First-principles data

orthorhombic SiC (No. 24), under biaxial strain of +0.5% in the (001) plane by r2SCAN meta-GGA → longest Si–neighbour distance in the first coordination sphere 2.226 Å, lattice strain perpendicular to the (001) planes -0.391 %